Computed values

An S atom (in CH3S; bonded to C, and to 3 Mo of the surface) of reacted MeSH (split into CH3S (on Mo) and H (on Mo)) on Mo(110) (clean surface) (adsorbate coverage of 0.89 per nm²) was studied in RPBE ΔSCF on r2SCAN+rVV10 geometries (remark: its lab check passed, but had no case like this; other products may be lower), where its core-level S 2p3/2 binding energy (from the Fermi level, calibrated to one measured line) equals 162.88 eV.